Computed values

V₂CrRu (P4/mmm, tetragonal) was studied in DFT-r2SCAN, where its reflectance (450 nm) equals 62 %, its reflectance (550 nm) equals 61 %, its reflectance (633 nm) equals 59 % and its reflectance (650 nm) equals 58 %.
Within DFT-r2SCAN, Sc6GeSb2Te3 (C2/m) is found to have a reflectance (450 nm) of 37 %, a reflectance (550 nm) of 38 %, a reflectance (633 nm) of 40 % and a reflectance (650 nm) of 40 %.